DFT results

At the LDA level, CdN<sub>2</sub>Si in P-6m2, No. 187 shows a computed band gap of 0.00 eV.